When a slab model of the monoclinic ZrO₂ (001) surface (P21/c, free-standing, 6 cation layers) (with 3 H2O taken up on each face per 27 Å² cell) is calculated with LDA on r²SCAN+rVV10 geometries (remark: not checked against measurements; some molecules are loosely bound and turn easily; sensitive to the arrangement of H), the magnitude of the difference between its faces' vacuum levels is 1.02 eV.
We ran r²SCAN on r²SCAN+rVV10 geometries on a surface Zn atom (bonded to 5 O; 2.5 Å below the adsorbate-free surface's top heavy atom) beside reacted AlMe3 (split into C2H6Al (on O) and CH3 (on Ga)) on OH-terminated amorphous InGaZnO₄ (6.9 OH nm⁻²) (coverage 0.86 per nm²) (remark: one small patch, and a learned potential made the glass; the surface is metastable, as it has a lower form; other products may be lower) and found that its Bader charge of Zn (ground state) is 1.33 e and its Bader charge of Zn (with the core hole, counting its charge) is 1.93 e.